We ran HSE06 on substitutional Na on the Zn site neighboring substitutional N on the O site in wurtzite zinc monoxide (remark: at or just beyond a band edge in HSE06) and found that its (-1/-2) double acceptor level above the valence band is 2.83 eV and its (-1/-2) double acceptor level below the conduction band is -0.30 eV.